Compound	Space group	Functional	Result
HfMnF$_{6}$	R$\bar{3}$	r2SCAN+U	net spin moment 0.00 Bohr magnetons per atom
Hf6AlSn	P4/mmm	r2SCAN	C$_{11}$ 145 GPa; C$_{12}$ 95.4 GPa; C$_{13}$ 101 GPa; C$_{33}$ 150 GPa; C$_{44}$ 87.9 GPa; C$_{66}$ 95.2 GPa